First-principles data

r²SCAN+U gives manganese(III) arsenate (MnAsO4) (Pnma) an electrons per atom (filled shells, O 2p) of 5.0 and a band centre from the valence band top (filled shells, O 2p) of -3.15 eV.

r2SCAN predicts that Sr3Ge5 (Fdd2) has an electrons per atom (filled shells, Ge 4s) of 1.5, a band centre from the Fermi level (filled shells, Ge 4s) of -8.35 eV, an electrons per atom (filled shells, Ge 4p) of 3.2 and a band centre from the Fermi level (filled shells, Ge 4p) of -2.43 eV.